DFT results

cubic PtGeTe (P2₁3), Heᵢ defect by r2SCAN meta-GGA → change of the cell's net moment with one He atom added 0.00 μB
BaZnBe2O4 (P-62c) by HSE06 hybrid DFT → magnetic moment 0.00 μB per atom
tetragonal Ti₄Sr₃BaO₁₂ (I4mm), Hᵢ defect by the study of a defect in DD-RSH-CAM (with r2SCAN's lattice and size correction) → formation energy of interstitial H⁺ at the valence-band top, from H2 gas, by DD-RSH-CAM -2.06 eV
Gd3BiO3 (C2/m) by r2SCAN meta-GGA → shear modulus 44 GPa, Young's modulus 114 GPa
8H-silicon carbide (P6₃mc), start: r²SCAN by GW (G₀W₀@r2SCAN) → theoretical band gap 3.01 eV; vs expt.: band gap = 2.86 eV (8H, indirect, exciton gap)
tetragonal ZnAu₂Pd (0 0 1) surface (I4/mmm) by RPA, on RPBE's structures → adsorption energy of OH in the RPA 0.12 eV
CsCl-type CoSc (1 1 0) surface by r2SCAN meta-GGA → surface energy 1.98 J/m²
NaAgCl4 (P21/c), interstitial H by r2SCAN+rVV10, against HSE06's band edges → defect's deepest level, from the nearer band edge 0.93 eV, defect's donor level, below the conduction-band bottom 0.95 eV, formation energy of interstitial H⁺ at the valence-band top -1.05 eV
tetragonal silver thiogallate by r2SCAN meta-GGA → energy of the cheapest swap of two unlike atoms 1.85 eV
tetragonal V₂GdO₄ (1 0 3) surface (I4₁/amd) by r2SCAN meta-GGA → surface energy 1.54 J/m²
tetragonal Cu₃AsTe₄ (I-42m), Clᵢ defect by r2SCAN+rVV10 → volume that one added Cl atom takes up 19.3 Å³, change of the cell's net moment with one Cl atom added 0.00 μB
monoclinic SmSbO₄ (samarium orthoantimonate) (P2₁/c), (0 1 2)-oriented surface by r2SCAN meta-GGA → surface energy 1.22 J/m²